First-principles data

SiO₂ [P3₂21, #154], at 9 gigapascals by non-SCC DFTB (tight binding) → relative enthalpy ΔH vs. the P3121 polymorph 0.000 meV atom⁻¹
AlSbO₄ [I4̄, #82], at 1.5 gigapascals by r2SCAN+D3(BJ) (remark: doubtful: it includes the strain energy of another functional's geometry) → relative enthalpy ΔH vs. the P3121 polymorph 68.02 meV atom⁻¹